{"formula": "monoclinic (P21/c) ZrO2 with Y on 6.25% of the cation sites and F on 3.12% of the anion sites", "case": "stress-free, one quasi-random Zr30Y2O62F2 cell", "xc": "DFT-PBEsol", "remark": "not checked against measurements", "mean electronic dielectric constant": 5.16}
{"formula": "tin-doped HfO2 in the polar Pca2_1 phase, Sn on 3.12% of cation sites", "case": "0 GPa, Hf31SnO64 quasirandom supercell, single configuration", "xc": "DFT-PBEsol", "remark": "not checked against measurements", "mean electronic dielectric constant": 5.14}
{"formula": "polar orthorhombic (Pca21) ZrO2 with Y on 3.12% of the cation sites and V on 3.12% of the cation sites", "case": "0 GPa, Zr30YVO64 quasirandom supercell, single configuration", "xc": "hybrid DFT (HSE06)", "remark": "not checked against measurements", "mean electronic dielectric constant": 4.70}
{"formula": "P42/nmc tetragonal Hf0.25Zr0.75O2 containing 3.12% germanium on the metal sites", "case": "0 GPa, Zr24Hf7GeO64 quasirandom supercell, single configuration", "xc": "hybrid DFT (HSE06)", "remark": "not checked against measurements", "mean electronic dielectric constant": 4.65}
{"formula": "ZrO2, tetragonal, S.G. P42/nmc, cation sites 12.5% Gd and 12.5% Ta", "case": "0 GPa, Zr24Gd4Ta4O64 quasirandom supercell, single configuration", "xc": "r2SCAN+rVV10", "remark": "not checked against measurements", "mean electronic dielectric constant": 5.04}
{"formula": "polar Pca2₁ phase of ZrO2 with 6.25 cat.% Mg and compensating vacancies on 3.12% of O sites", "case": "0 GPa, Zr30Mg2O62 quasirandom supercell, single configuration", "xc": "DFT-PBEsol", "remark": "not checked against measurements", "mean electronic dielectric constant": 5.32}
{"formula": "tetragonal Hf0.5Zr0.5O2 (P42/nmc) whose cation sites are 12.5% Gd and 6.25% Ge and whose O sites are 3.12% vacant for charge compensation", "case": "0 GPa, Hf13Zr13Gd4Ge2O62 quasirandom supercell, single configuration", "xc": "DFT-PBEsol", "remark": "not checked against measurements", "mean electronic dielectric constant": 5.20}
{"formula": "polar orthorhombic (Pca21) HfO2 with Al on 6.25% of the cation sites, Si on 3.12% of the cation sites and compensating vacancies on 1.56% of the O sites", "case": "stress-free, one quasi-random Hf29Al2SiO63 cell", "xc": "hybrid DFT (HSE06)", "remark": "not checked against measurements; the polar phase is strongly distorted", "mean electronic dielectric constant": 4.30}
{"formula": "polar orthorhombic (Pca21) Hf0.5Zr0.5O2 with Y on 12.5% of the cation sites and Nb on 12.5% of the cation sites", "case": "0 GPa, Hf12Zr12Y4Nb4O64 quasirandom supercell, single configuration", "xc": "DFT-PBEsol", "remark": "not checked against measurements", "mean electronic dielectric constant": 5.45}
{"formula": "polar orthorhombic (Pca21) ZrO2 with Al on 9.38% of the cation sites and V on 9.38% of the cation sites", "case": "0 GPa, Zr26Al3V3O64 quasirandom supercell, single configuration", "xc": "DFT (r2SCAN)", "remark": "not checked against measurements; the polar phase is strongly distorted", "mean electronic dielectric constant": 5.10}
{"formula": "Gd-doped tetragonal (P42/nmc) HfO2 with Gd on 6.25% of cation sites and compensating vacancies on 1.56% of O sites", "case": "0 GPa, Hf30Gd2O63 quasirandom supercell, single configuration", "xc": "r2SCAN+rVV10", "remark": "not checked against measurements; the cell is held, and may deform if free", "mean electronic dielectric constant": 4.73}
{"formula": "polar orthorhombic (Pca21) ZrO2 with Lu on 12.5% of the cation sites and Ta on 12.5% of the cation sites", "case": "0 GPa, Zr24Lu4Ta4O64 quasirandom supercell, single configuration", "xc": "DFT-PBEsol", "remark": "not checked against measurements", "mean electronic dielectric constant": 5.50}
{"formula": "tetragonal (P42/nmc) Hf0.5Zr0.5O2 with Se on 3.12% of the anion sites", "case": "0 GPa, Hf16Zr16O62Se2 quasirandom supercell, single configuration", "xc": "DFT (LDA)", "remark": "not checked against measurements; the tetragonal cell is distorted, and is tetragonal only on average", "mean electronic dielectric constant": 5.61}
{"formula": "monoclinic HfO2 in P21/c symmetry with an Zr fraction of 75% on the cation sites, dopants occupying neighbouring cation planes in turn, the planes normal to c of the polar phase", "case": "Zr24Hf8O64 supercell, zero stress", "xc": "DFT (r2SCAN)", "remark": "not checked against measurements", "mean electronic dielectric constant": 4.78}
{"formula": "tetragonal Hf0.5Zr0.5O2 (P42/nmc) whose cation sites are 6.25% Al and 6.25% Sc and whose O sites are 3.12% vacant for charge compensation", "case": "0 GPa, Hf14Zr14Al2Sc2O62 quasirandom supercell, single configuration", "xc": "hybrid DFT (HSE06)", "remark": "not checked against measurements; the tetragonal cell is distorted, and is tetragonal only on average; the cell is held, and may deform if free", "mean electronic dielectric constant": 4.41}
{"formula": "P42/nmc HfO2 containing 12.5 cation% Ta and compensating cation vacancies on 3.12% of the cation sites", "case": "0 GPa, Hf27Ta4O64 quasirandom supercell, single configuration", "xc": "DFT (r2SCAN)", "remark": "not checked against measurements; the tetragonal cell is distorted, and is tetragonal only on average", "mean electronic dielectric constant": 4.78}